cubic RhRu in Pm-3m by MACE-MPA-0 (machine-learned potential) -> energy relative to the CuPt-type phase 434.3 meV/atom
AuAg in Pm-3m by LAK (remark: doubtful: it includes the strain energy of another functional's geometry) -> energy relative to the CuPt-type phase 1.22 meV/atom
orthorhombic CuNi in Cmmm by GGA-PBEsol -> energy relative to the CuPt-type phase 54.03 meV/atom
cubic MgTi in Pm-3m by PET-OMat-S (machine-learned potential) -> energy relative to the CuPt-type phase 44.68 meV/atom
B2 MgSc in Pm-3m, started as CsCl type by WC (remark: doubtful: it includes the strain energy of another functional's geometry) -> energy relative to the CuPt-type phase -56.12 meV/atom
PtAu in Pm-3m by GGA-PBEsol (remark: doubtful) -> energy relative to the CuPt-type phase 101.9 meV/atom